- gray arsenic, atomically thin sheet, 3L: PBEsol+D3(BJ) cleavage energy 1.25 J m-2
- tetragonal SnCuO2 (space group P4mm), atomically thin sheet, 3L: r2SCAN+D3(BJ) cleavage energy 0.34 J m-2
- rhombohedral InSbTe3 (space group R3m), atomically thin sheet, 2L: PBE+D3(BJ) cleavage energy 0.47 J m-2
- rhombohedral GeBiSbTe4 (space group R3m), atomically thin sheet, 2L: PET-OMat-S (machine-learned potential) (remark: doubtful: it includes the strain energy of another functional's geometry) cleavage energy 0.07 J m-2